r2SCAN shifted to the HSE06 gap gives B6Ba7O18Ti (space group #148) a refractive index for 589 nm light polarised normal to the c axis of 1.80 and a refractive index n in the crystallographic c direction at λ = 589 nm of 1.82.